Calculated properties

* the aqueous oxidation of the Ge-Ge bond of Ge(GeH3)3-GeH3 (a cluster model of germanium) by H2O2 with NH3, 3 further explicit waters, etchant at 1 mol/L, its parts already together, one-step oxidation: B3LYP-D4/C-PCM (remark: this method missed its lab check; ωB97M-V's barriers for Ge and SiGe are far above those from measured etch rates) ΔG at 25 °C from the lower to the upper of the two points defining the ωB97M-V barrier 127.3 kJ/mol
* the aqueous cleavage of the Si-Si bond of SiH2F-SiH3 (a cluster model of silicon) by NH2O⁻, 3 further explicit waters, etchant at 1 mol/L, associative path: B3LYP-D4/C-PCM (remark: this method missed its lab check; rough, as its top isn't a saddle) ΔG at 25 °C from the lower to the upper of the two points defining the ωB97M-V barrier 64.7 kJ/mol
* H3PO4-mediated Si–N bond cleavage in the Si(NH2)3-NH2 cluster model of SiN_x in water, microsolvated by 6 extra waters, 1 mol/L etchant, associative route: B3LYP-D4/C-PCM (remark: this method missed its lab check; ωB97M-V's Si-N barriers are far below those from measured etch rates) ΔG at 25 °C from the lower to the upper of the two points defining the ωB97M-V barrier 36.0 kJ/mol
* hydrolysis of the Si–O bond in the SiO2 cluster model Si(OH)2F-OSi(OH)3 by H2O in aqueous solution, 1 extra explicit H2O, pure water, associative mechanism: B3LYP-D4/C-PCM (remark: this method missed its lab check) ΔG at 25 °C from the lower to the upper of the two points defining the ωB97M-V barrier 80.9 kJ/mol
* the aqueous cleavage of the Ga-N bond of Ga(OH)2(H2O)-NHGa(OH)2(H2O) (a cluster model of GaN) by HF with H3O⁺, 3 further explicit waters, etchant at 1 mol/L, its parts already together, a path on which the metal first binds the new group: B3LYP-D4/C-PCM (remark: this method missed its lab check; rough, as its top isn't a saddle; the metal has fewer neighbors than in many solids, so may react far more easily than its film; the metal may hold too few waters; ωB97M-V's barriers on metals are below measured ones; forms with a further bridge, which can be much lower, were left out) ΔG at 25 °C from the lower to the upper of the two points defining the ωB97M-V barrier 67.6 kJ/mol
* cleavage of the Si–Si bond in the Si cluster model Si(SiH3)(OH)2-SiH3 by aqueous F⁻, microsolvated by 2 extra waters, 1 mol/L etchant, associative route: B3LYP-D4/C-PCM (remark: this method missed its lab check) ΔG at 25 °C from the lower to the upper of the two points defining the ωB97M-V barrier 39.0 kJ/mol
* OH⁻-mediated scission of the Si–O bond of the SiGe cluster model SiH2(GeH3)-OH in water, microsolvated by 3 extra waters, 1 mol/L etchant, associative route: B3LYP-D4/C-PCM (remark: this method missed its lab check) ΔG at 25 °C from the lower to the upper of the two points defining the ωB97M-V barrier 64.9 kJ/mol
* reaction SiF3-SiH2OH + HF2⁻ (Si-Si cleavage, aqueous, Si cluster model), microsolvated by 3 extra waters, 1 mol/L etchant, associative route: B3LYP-D4/C-PCM (remark: this method missed its lab check) ΔG at 25 °C from the lower to the upper of the two points defining the ωB97M-V barrier 75.2 kJ/mol